cleavage of the WO–NH2 bond in gas-phase WO(NH2) by r2SCAN-D4//ωB97X-D3(BJ) (remark: not checked against measurements; a ground state's spin is unsure) → bond dissociation energy at 0 K 4.25 eV
hydroxylated α-cristobalite SiO2(101) (single silanols, 4.9 OH/nm²), band of the rock of CH3 bonded to N (the 3rd highest in wavenumber of 4 such; one mode per cell) at the reacting site after the step O-H* + SiMe2(NMe2)2 → O-SiMe2(NMe2)* + HNMe2, 1.6 nm² supercell by DFT (PBEsol) (remark: not checked against measurements; the product may have lower forms; rough, from few k-points) → infrared intensity (per cell, summed over both in-plane directions) 10 km/mol
β-Si3N4(0001) with 6.0 OH/nm² and 6.0 NH/nm², reaction O-H* + Hf(NMe2)4 → O-Hf(NMe2)3* + HNMe2 (Hf(NMe2)4 = tetrakis(dimethylamido)hafnium) at a full inhibitor layer of (dimethylamino)trimethylsilane (bound by SiMe3(NMe2) + H* → SiC3H9* + C2H7N; 2.0 per nm²), 10 Pa gas pressure, 1.50 nm² cell by transition-state theory on optB88-vdW//r2SCAN+rVV10 (remark: not checked against measurements; from a constrained structure, not a true saddle; the slab has a lower form; with estimated vibrations) → Arrhenius activation energy of the reaction from the adsorbed state (250 °C) 1.13 eV, log10 of the rate constant of the reaction from the adsorbed state in s⁻¹ (250 °C) 1.5, log10 of the reverse rate constant in s⁻¹ (250 °C) 11.8, log10 of the reaction probability per collision (250 °C) -11.8
Pd (Fm-3m), bound vacancy–sulfur pair, S coordinated by 8 Pd, vacancy formation energy included, S referenced to gas-phase S2 by PBEsol on rescaled r2SCAN geometries (remark: not checked against measurements; run without spin, though r2SCAN would give the crystal moments) → solution energy (without zero-point energy) -0.86 eV, solution energy (with zero-point energy from r2SCAN) -0.85 eV
AlClI* → AlI* + Cl* on Al/Rh-terminated RhAl(110) by rev-vdW-DF2 (remark: this method missed its lab check; a pose with a barely broken bond is lower; a lower path, on which other bonds change too, may exist) → activation barrier from the adsorbed reactant 0.55 eV
low-density amorphous InGaZnO4 (5.24 g/cm³), In atom (bonded to 6 O; to 5 O without the defect; 2.73 Å from the defect) at interstitial H (charge -1; as a hydroxyl; nearest metals Ga at 2.6 Å, In at 2.7 Å, In at 2.7 Å, In at 2.9 Å and Zn at 3.0 Å) by HSE06 on r2SCAN geometries (remark: such values missed their lab check, which had only other elements; a learned potential made the glass; metals trap two of the electrons, and in HSE06 such forms are almost never as stable as charge +1; includes a lasting rearrangement of the glass; the sign means little, as η is near 1) → quadrupole coupling C_Q of ¹¹⁵In 178 MHz
amorphous In2O3, O atom (neighbours In at 2.16 Å (which has 5 O), In at 2.19 Å (5 O), In at 2.24 Å (5 O); 2.52 Å from the defect) at an O vacancy holding one H (charge -1; as H on metal; the missing O was bonded to 3 In; nearest metals In at 1.4 Å, In at 1.9 Å, In at 2.3 Å, In at 3.1 Å and In at 3.8 Å) by LAK ΔSCF on r2SCAN geometries (remark: not checked against measurements; a learned potential made the glass; metals trap two of the electrons, and in HSE06 such forms are almost never as stable as charge +1; without the cell's charged background, about 0.2 eV higher per unit of positive charge) → core-level O 1s binding-energy shift (relative to its element's mean in the defect-free film) -1.23 eV
F-decorated O vacancy near the interface of amorphous HfO2 on amorphous InGaZn4O7, 1.8 angstroms inside the HfO2 (amorphous) from interface 1 by HSE06 hybrid DFT (remark: one site in one model; the defect moves or rebonds away from this site; a lower structure may be missing; not checked against measurements) → binding energy (positive if bound) relative to interstitial F 4.1 Å into the amorphous HfO2 (Fermi level at the VBM of amorphous InGaZn4O7) -2.95 eV, binding energy (positive if bound) relative to interstitial F 4.1 Å into the amorphous HfO2 (Fermi level at mid-gap of amorphous InGaZn4O7) -0.48 eV, binding energy (positive if bound) relative to interstitial F 4.1 Å into the amorphous HfO2 (Fermi level at the CBM of amorphous InGaZn4O7) 0.04 eV
W self-diffusion along the Σ17 (530)[001] symmetric tilt grain boundary in bcc W by RPBE (remark: the same calculation in r2SCAN missed its lab check) → migration barrier of the W vacancy (along [001]) 1.23 eV, migration barrier of the W vacancy (along [3-50]) 1.23 eV, migration barrier of the W self-interstitial (along [001]) 1.03 eV, migration barrier of the W self-interstitial (along [3-50]) 1.53 eV
V_O defect in amorphous In-Ga-Zn oxide, In/Ga/Zn = 1/2/1, 171-atom supercell, sample 7 by r2SCAN + transition-state theory (remark: a learned potential made the glass; not checked against measurements) → log10 of the defect's diffusivity in cm²/s (charge +2, at 100 °C) -25.3, log10 of the defect's diffusivity in cm²/s (charge +2, at 200 °C) -20.3, log10 of the defect's diffusivity in cm²/s (charge +2, at 300 °C) -17.0, log10 of the defect's diffusivity in cm²/s (charge +2, at 400 °C) -14.8
interstitial H in amorphous In-Ga-Zn oxide (In:Ga:Zn = 3:1:1), 168-atom sample no. 1, Fermi level at the conduction band minimum, against ½H2 by HISS (remark: a learned potential made the glass; the activation energy is too high, to judge by measurements; the highest saddle's energy is only estimated) → lowest formation energy plus long-range migration barrier (charge +1) 0.34 eV
gaseous LaI2(OH)⁺, doublet, rearranged, cation of: hydroxodiiodolanthanum by ωB97X-D3(BJ) → Hirshfeld charge on the La atom 1.11 e, Hirshfeld charge on each I atom 0.06 e, Hirshfeld spin population on the La atom 0.01, Hirshfeld spin population on each I atom 0.49